Computed values

Ru2CoCu (P-6m2), (11-20) surface, 5.2 Å film
functional: HSEsol
remark: doubtful: it includes the strain energy of another functional's geometry
surface formation energy: 2.20 J m-2

ScBi2SbTe6 (Pm), 2D form, 1L
functional: r2SCAN+D3(BJ)
cleaving energy: 0.31 J m-2

AgMnSe2 (P-3m1), (10-10) surface, 6.5 Å film
functional: r²SCAN
surface formation energy: 0.37 J m-2

Lu4C3 (I-43d)
functional: PET-OMat-S (machine-learned potential)
V/N: 16.0 A^3/atom

Zr3S2 (Fmmm)
functional: r²SCAN
V/N: 19.5 A^3/atom

Sc2S3 (Fddd), (0 1 0) face, 7.7 Å thick
functional: PET-MAD-S 1.6 (machine-learned potential)
surface formation energy: 0.58 J m-2

Ti3InN (C2/m)
functional: PBEsol
V/N: 14.7 A^3/atom

Pd2AuZn, (110)-cut slab, ~9 Å thick
functional: vdW-DF3-opt2
electron work function: 5.29 eV

ilmenite CdTiO3
functional: PBEsol
median optical excitation energy: 6.051 eV

L12 Pd3Sn, Fe on the Pd site, 1/24 substitution
functional: PBEsol
remark: doubtful
substitutional energy: 1.13 eV

B2 VRu, Hf on the vanadium site, 1/16 substitution
functional: PBEsol
substitutional energy: -0.47 eV

In3Ga4AsSb6 (P1), neutral Ga-on-In antisite (site 3 of 3), 28-atom cell, from the pure elements
functional: PBEsol
E_f: -0.14 eV

ordered NbAs0.125P0.875 (Cmm2), neutral As-on-P antisite defect (site 4 of 4), 32-atom host supercell
functional: OFR2
density of states N(E) averaged over approximately E_F ± 0.4 eV: 0.276 states/eV per atom

wurtzite AlP
functional: PET-OMAD-S+D3(BJ) (machine-learned potential)
V/N: 20.0 A^3/atom

PbSnSTe (P2_1/m), (0 1 0) face, 4.3 Å thick
functional: HSE12
computed electronic band gap: 2.01 eV

SnGe3 (C2/m), neutral Sn-on-Ge antisite (site 6 of 6), 32-atom cell
functional: PBEsol
remark: doubtful: it relaxed to a cell whose proportions differ from the given one's by over 8%
density of states N(E) averaged over approximately E_F ± 0.4 eV: 0.091 states/eV per atom

rock salt SrS
functional: r²SCAN
unit cell dimension a: 6.047 Å
density ρ: 3.596 g/cm^3
mean nearest-neighbor separation: 3.023 Å
min. internuclear distance: 3.023 Å
measured: a = 6.02 Å (298 K), density = 3.7 g/cm³ (NaCl type)

Ge2Te3 (R-3m), 2D form, 2-layer stack
functional: r2SCAN+rVV10
density of states N(E) averaged over approximately E_F ± 0.2 eV: 0.553 states/eV per atom

BaSF (C2/m), La substituting for Ba, 1 in 8
functional: PBEsol+D3
total spin moment per cell: 1 μB
maximum local spin moment: 0.256 μB

TeAsCl, 2D form
functional: PBEsol
remark: doubtful
EA: 5.13 eV

Mg2V2O7 (C2/m), (1 1 0) face, 10.1 Å thick
functional: PBEsol
computed minimum direct energy gap: 2.835 eV

Ca2GaAl2 (C2/m), neutral Ga-on-Al antisite (9-fold site), 30-atom cell, from the pure elements
functional: r2SCAN+SOC
E_f: -0.60 eV

SrCa2Au3 (P4/mmm), (1 1 0) face, 12.9 Å thick
functional: HSE06
computed electronic band gap: 0.00 eV

Ga2Al4P3As3 (Pm), Sn on the As site (site 3 of 3), 1/6 substitution
functional: r2SCAN+rVV10
remark: doubtful: the moment doesn't fit the electron count, so bands are partly filled on this k-mesh
total spin moment per cell: 0.555 μB
maximum local spin moment: 0.197 μB